Simulation summary

Compound  System  Theory  Remark  Most stable charge state over the full EF range of the a-Si3N4 bandgap [e]
Si dangling bond (backed by three N) with added Br near the interface of SiO2 on Si3N4  distance from interface 1 into the amorphous Si3N4: 2.0 Å  HISS  one site in one model; shallow levels aren't counted; a lower structure may be missing  0.00